DFT results

| formula | space group | method | formation energy from the elements [eV atom⁻¹] |
|---|---|---|---|
| PtFe2 | I4/mmm | MACE-MPA-0 (machine-learned potential) | -0.12 |